Computed values

Compound	Space group	System	Theory	Remark	Maximum host-atom displacement [Å]
Sc$_2$Br$_2$Cl	C2/m	neutral point defect Sc$_{\mathrm{i}}$, 30-atom supercell	r2SCAN+D3(BJ)	-	0.206
Sn3BiTe4	R-3m	neutral O interstitial, 32-atom cell	r2SCAN	-	0.472
Cs$_2$SrCdCl$_6$	Fm$\bar{3}$m	neutral point defect Sr$_{\mathrm{i}}$, 30-atom supercell	r2SCAN	-	1.020
Li$_2$WF$_6$	P$\bar{3}$1m	neutral point defect H$_{\mathrm{i}}$, 27-atom supercell	r2SCAN	-	0.310
ordered Ga$_{0.8}$Al$_{0.2}$P	R3m	neutral point defect Xe$_{\mathrm{i}}$, 40-atom supercell	r2SCAN	-	1.563
Sc$_2$Cu$_2$Bi	P4/mbm	neutral point defect v$_{\mathrm{Cu}}$, 30-atom supercell	r2SCAN	-	0.088
SrH4O2I2	C2/m	neutral O interstitial, 27-atom cell	HSE06	-	0.829
CoNi$_3$Ge$_2$Si$_2$	Amm2	neutral point defect H$_{\mathrm{i}}$, 32-atom supercell	r2SCAN	-	0.088
Y2Ni2Te	P-6m2	neutral Ni interstitial, 35-atom cell	r2SCAN	-	0.128
YCuSe$_2$	P3m1	neutral point defect v$_{\mathrm{Se}}$ (4-fold site), 36-atom supercell	r2SCAN	-	2.137
MgCdSeTe	Cc	neutral point defect Xe$_{\mathrm{i}}$, 32-atom supercell	HSE06	-	1.864
MgIn$_4$Ga$_4$	I4/mmm	neutral point defect He$_{\mathrm{i}}$, 27-atom supercell	r2SCAN	-	0.287
Ag6TeO8	R-3	neutral H interstitial, 30-atom cell	PBEsol	-	0.512
Fe$_3$Co$_7$Pd$_2$	Pmmm	neutral point defect H$_{\mathrm{i}}$, 36-atom supercell	r2SCAN	-	0.058
ZrW$_2$MoS$_8$	Cm	neutral point defect Li$_{\mathrm{i}}$, 24-atom supercell	r2SCAN+D3(BJ)	doubtful: the cells may differ in a second way, such as a distortion that only some of them made, so their differences needn't come from the stated change	0.956
Rb2PdH6	Fm-3m	neutral H interstitial, 36-atom cell	r2SCAN	-	1.567
MnSe$_2$O$_5$	C2/c	neutral point defect Se$_{\mathrm{i}}$, 32-atom supercell	HSE06	-	0.810
AgBSe$_2$	-	neutral point defect Ag$_{\mathrm{Se}}$ (3-fold site) in a sheet, 32-atom supercell	PBEsol	doubtful: a reported test of magnetic order or of stability may not show what is said of it	0.929
Y$_3$Si	Pnma	neutral point defect v$_{\mathrm{Y}}$ (14-fold site), 32-atom supercell	r2SCAN	-	0.276
BaPtBiO6	P312	neutral Bi interstitial, 27-atom cell	r2SCAN	-	0.405
ThP$_2$S$_6$	P4$_2$/m	neutral point defect O$_{\mathrm{i}}$, 36-atom supercell	HSE06	-	0.802
rock salt tin arsenide	Fm$\bar{3}$m	neutral point defect H$_{\mathrm{i}}$, 32-atom supercell	r2SCAN	-	0.318
YRh$_3$P	I4mm	neutral point defect v$_{\mathrm{Rh}}$ (12-fold site), 25-atom supercell	r2SCAN	-	0.067
Ge5Si2C9	Pm	neutral C vacancy (site 8 of 9), 32-atom cell	PBEsol	-	0.410
ZrTiGe$_2$O$_8$	Cm	neutral point defect H$_{\mathrm{i}}$, 36-atom supercell	HSE06	-	0.248
Y2SbTe	R-3m	neutral O interstitial, 28-atom cell	r2SCAN	-	0.443
ZrPdIn$_5$	P4/mmm	neutral point defect In$_{\mathrm{i}}$, 28-atom supercell	r2SCAN	-	0.201
NbSi$_4$C$_5$	P3m1	neutral point defect Li$_{\mathrm{i}}$, 70-atom supercell	r2SCAN	-	0.140
Rb$_4$AuBr$_3$	Cmmm	neutral point defect O$_{\mathrm{i}}$, 32-atom supercell	HSE06	-	1.410
Ba4Cu3O6Se	Im-3m	neutral O interstitial, 28-atom cell	r2SCAN	-	0.264
In$_4$Ga$_3$N$_7$	R3m	neutral point defect Cu$_{\mathrm{i}}$, 42-atom supercell	r2SCAN	-	0.630
NbMoPt$_{14}$	P4/mmm	neutral point defect N$_{\mathrm{i}}$, 32-atom supercell	r2SCAN	-	0.264